Compound & Space group & Case & Method & N(E) within ~0.2 eV of E_F [states/eV per atom] & Spin polarization around the Fermi energy [%] & Highest spin magnetic moment among all atomic sites [μB] \\
\hline
C4Mn3 & Immm & lattice fixed to that of Mn3B4 & r²SCAN & 0.522 & -1.15 & 3.174 \\